Calculated properties

| Formula | Case | Theory | q_Bader of the reacting W atom at the transition state [e] | q_Bader of the reacting Hf atom at the transition state [e] | q_Bader of the reacting Cl atom at the transition state [e] |
|---|---|---|---|---|---|
| clean (110) surface of tungsten | reaction HfCl4 → HfCl3* + Cl* at a full inhibitor layer of (tert-butyl)(dimethylamino)dimethylsilane (bound by SiMe2(tBu)(NMe2) → SiC8H20N* + ½ H2; 2.0 per nm²), less one molecule per cell,, slab cell with a surface area of 1.48 nm² | r2SCAN+rVV10 | -0.01 | 1.83 | -0.68 |